r²SCAN gives HfAu4Ga (Cmmm) a ΔHf of -0.37 eV atom⁻¹.
rev-vdW-DF2 predicts that IrTeI (P3m1) has a lowest optical phonon frequency at Γ (imaginary shown as negative) of 114.2 1/cm, a lattice thermal conductivity (κxx + κyy + κzz)/3 at 300 K of 13.18 W/m-K, a κ_lat ⊥ c at 300 K of 18.89 W/m-K, a c-axis component of the lattice thermal conductivity tensor at 300 K of 1.757 W/m-K and a mean κ_lat of the monoisotopic crystal at T = 300 K of 13.33 W/m-K.
GGA-PBEsol predicts that In4AlAs5 (R3m) (remark: without LO-TO splitting) has an ω_max(Γ) of 349 1/cm.
PET-OMAD-S (machine-learned potential) predicts that SnGe6C (R3m) (remark: without LO-TO splitting) has an ω_max(Γ) of 601 1/cm.
GGA-PBEsol gives LuCdPO (R-3m) a bulk modulus K of 99 GPa.
TM predicts that K2LiIrBr6 (P-3m1) has an electron band mass of 0.86 m_e.
PET-MAD-S 1.6+D3(BJ) (machine-learned potential) predicts that GaRhF6 (R-3) has a ΔHf of -2.35 eV atom⁻¹.
r²SCAN predicts that V5TaIr2 (P-4m2) has a density of electronic states g(E) within roughly 0.2 eV on either side of the Fermi level of 0.540 states/eV per atom.
vdW-DF-C09 predicts that Ca2Mg3Pd2 (C2/m) (+2% biaxial strain in the (001) plane, other dimensions held) has a calculated energy band gap of 0.00 eV.
SCAN predicts that NaLiAg2HfS4 (P-42m) (+1% biaxial strain in the (001) plane) has a calculated energy band gap of 2.12 eV.
HSEsol predicts that dititanium nitride (Ti2N) (P-3m1) (on the lattice of Hf2N) has an average vF of 3.495 10⁵ m/s.
Experimentally, unstrained MgO (rock-salt, Fm-3m) has a band gap of 7.8 eV (approximate). HSE predicts that magnesium oxide (MgO) (R3m) (on the lattice of ZnO) has a calculated Eg (direct) of 5.249 eV.
LAK gives TiNi5Sb (P4/mmm) (on the lattice of TiPd5Sb) a density of electronic states g(E) within roughly 0.2 eV on either side of the Fermi level of 0.666 states/eV per atom.
In experiments on AgAlS2 (I-42d), the refractive index is 2.3 (chalcopyrite). r²SCAN predicts that chalcopyrite silver aluminium sulfide has a lowest optical phonon frequency at Γ (imaginary shown as negative) of 37.20 1/cm, an average electronic part of the relative permittivity of 5.263, a mean long-wavelength refractive index of 2.294 and a birefringence (ne − no) of -0.076.
r²SCAN predicts that ZnGa2STe3 (P1) has an average electronic part of the relative permittivity of 8.193 and a mean long-wavelength refractive index of 2.862.
r²SCAN gives CsAcO2 (P63/mmc) a ΔHf of -2.74 eV atom⁻¹.
r²SCAN predicts that CaBe2P2 (P-3m1) has a calculated energy band gap of 1.02 eV.
r²SCAN gives YAgTeSe (Cmm2) (remark: doubtful) an average electronic part of the relative permittivity of 8.937 and a mean long-wavelength refractive index of 2.990.
AM05 gives Cd3In2GaAs3S3 (Cm) (remark: doubtful: the gap is so narrow that the bands may be inverted) an electron band mass of 0.03 m_e.
r²SCAN gives AlB3As4 (R3m) (at 5 GPa) a ΔV/V0 of -4.022 %.
HSE predicts that TaNO (C2/m) (remark: doubtful: it includes the strain energy of another functional's geometry) has an E − E(P21/c) of 29.07 meV per atom.
GGA-PBEsol predicts that InB4N3P2 (Cm) has an atomic volume of 9.9 Å³ per atom.
SevenNet-0 (machine-learned potential) gives Pb2ZrTaO6 (R3m) a lowest optical phonon frequency at Γ (imaginary shown as negative) of -38.61 1/cm.
GFN1-xTB (tight binding) predicts that cooperite (platinum(II) sulfide) (-0.8% biaxial strain in the (110) plane) (remark: doubtful: it relaxed to a cell whose proportions differ from the given one's by over 8%; without LO-TO splitting) has an ω_max(Γ) of 376 1/cm.